DFT results

- Mg2Co3O8 (No. 12): r2SCAN meta-GGA volume 9.6 Å³/atom
- In6PAs2Sb3 (No. 156), C_P defect, on 1 of 4 sublattice sites: vdW-DF (remark: doubtful: it includes the strain energy of another functional's geometry) substitution energy 3.30 eV
- MgMnRhPt, (110) film, about 9 Å thick, with Zn for the outermost Mg: HISS work function 4.53 eV
- ZrNb2CN2 (No. 164), (10-10) slab, slab thickness = 5.5 Å: TM work function 4.20 eV
- Pb4CdTe5 (C2/m), (100) surface, 3.9 Å film: vdW-DF (remark: doubtful: the gap is so narrow that the bands may be crossed or inverted) calculated smallest direct gap 0.086 eV
- NbAuAl (No. 187): r2SCAN meta-GGA volume 16.9 Å³/atom
- Rb2CaZn2S4 (C2/m): DFT-LDA calculated widest gap near the Fermi level 2.221 eV, calculated gap between filled and empty levels 2.221 eV
- Fr2PdBr6 (No. 225), (111) slab, slab thickness = 12.4 Å: DFT (PBEsol) electron affinity 5.11 eV